{"formula": "Au5Cu", "case": "thin (010)-oriented layer, about 8 Å thick ({11-20} on the underlying hexagonal axes), with Pd for the outermost Au", "xc": "r2SCAN meta-GGA", "theoretical electronic band gap [eV]": 0.00}